Within optB88-vdW//rev-vdW-DF2, the reaction O2* → 2 O* on Ru(0001) precovered with 1.3 chd per nm² (1.59 nm² cell, chd: 1,3-cyclohexadiene) (remark: the same calculation in rev-vdW-DF2 missed its lab check on clean surfaces' barriers; the search may have missed a lower arrangement of the layer; the saddle is mainly another motion than the bond's breaking) is found to have an Ea of the reverse step, with the products adsorbed apart as the reference of 3.73 eV.
Within RPBE//rev-vdW-DF2, Si2H6* + F* → SiH3SiH2* + HF* on Mo(110) (10.7 F/nm² precoverage) (1.12 nm² surface supercell) (remark: an adsorbed state may be short-lived; the layer rearranges into a higher form than its reference, and a lower one may exist; the layer has a lower arrangement that the search missed) is found to have an Ea of the reverse step, with the products adsorbed apart as the reference of 2.08 eV.
the reaction CuI* → Cu* + I* on Al-terminated θ-CuAl2(001) precovered with 10.9 Al per nm² (1.46 nm² surface supercell) was studied in RPBE//rev-vdW-DF2 (remark: the saddle has no imaginary mode on a rigid slab), where its Ea of the reverse step, with the products adsorbed apart as the reference equals 0.49 eV, its transition-state energy referenced to the vapor-phase reactant equals -2.69 eV and its change in apparent activation energy relative to the clean surface, both measured from the gas phase equals -0.56 eV.
the reaction CH3C(CH3)NC* → CH3C(CH2)NC* + H* on Ni/Si-terminated NiSi(111) precovered with 13.0 Si per nm² (1.16 nm² cell) was studied in RPBE//rev-vdW-DF2 (remark: the surface itself rearranges), where its Ea of the reverse step, with the products adsorbed apart as the reference equals 1.11 eV.
Within r2SCAN+rVV10//rev-vdW-DF2, the reaction SiH3I* → SiH3* + I* on Si-terminated C54-TiSi2(111) precovered with 15.4 Si per nm² (1.36 nm² cell) (remark: the same calculation in rev-vdW-DF2 missed its lab check on clean surfaces' barriers; the surface itself rearranges; the layer rearranges into a lower form than its reference; the layer is metastable) is found to have an Ea of the reverse step, with the products adsorbed apart as the reference of 2.05 eV.
Within RPBE//rev-vdW-DF2, the splitting of surface-bound Si2H6 into 2 surface-bound SiH3 fragments on rhodium(111) with a pre-existing silicon coverage of 9.9 atoms per nm² (1.01 nm² surface supercell) is found to have an Ea of the reverse step, with the products adsorbed apart as the reference of 1.88 eV and a transition-state energy referenced to the vapor-phase reactant of 0.93 eV.
the reaction C2H2* → 2 CH* on Si-terminated tetragonal MoSi2(112) precovered with 7.3 Si per nm² (1.24 nm² surface supercell) was studied in RPBE//rev-vdW-DF2 (remark: the barrier may be too high, as the path starts above the reactants' lowest state; the surface itself rearranges; counts from the reactant's rearranged layer; the top may be too high, as its layer is in a higher form than the reactant's; the search may have missed a lower arrangement of the layer), where its Ea of the reverse step, with the products adsorbed apart as the reference equals 1.52 eV, its transition-state energy referenced to the vapor-phase reactant equals 0.06 eV and its change in apparent activation energy relative to the clean surface, both measured from the gas phase equals 0.57 eV.
Within RPBE//rev-vdW-DF2, Co(CO)3(NO)* → Co(CO)2(NO)* + CO* on Si-terminated CoSi2(111) with 16.1 preadsorbed Si atoms/nm² (1.12 nm² surface supercell) is found to have an Ea of the reverse step, with the products adsorbed apart as the reference of 0.69 eV and a transition-state energy referenced to the vapor-phase reactant of 1.64 eV.
the splitting of surface-bound Ni(CH2CHCH2) into surface-bound Ni(CH2CHCH) and H on the Al/Ni-terminated (110) face of NiAl already carrying 6.4 Al(CH3) adsorbates per square nanometer (0.94 nm² surface supercell) was studied in rev-vdW-DF2 (remark: this method missed its lab check on clean surfaces' barriers; the layer rearranges into a higher form than its reference, and a lower one may exist; an adsorbed state may be short-lived), where its Ea of the reverse step, with the products adsorbed apart as the reference equals 0.10 eV.
the reaction Ir(acac)(CO)2* → Ir(CH3C(O)CC(CH3)O)(CO)2* + H* on Ir(111) precovered with 5.6 CO per nm² (1.61 nm² cell, acac: acetylacetonate) was studied in RPBE//rev-vdW-DF2, where its Ea of the reverse step, with the products adsorbed apart as the reference equals 1.73 eV and its transition-state energy referenced to the vapor-phase reactant equals 2.55 eV.
Within rev-vdW-DF2, the reaction Sc(Cp)* → Sc(cyclo[CCHCHCHCH])* + H* on Al/Sc-terminated Al3Sc(111) precovered with 13.8 Al per nm² (1.16 nm² surface supercell) (remark: this method missed its lab check on clean surfaces' barriers; the surface itself rearranges) is found to have an Ea of the reverse step, with the products adsorbed apart as the reference of 1.19 eV.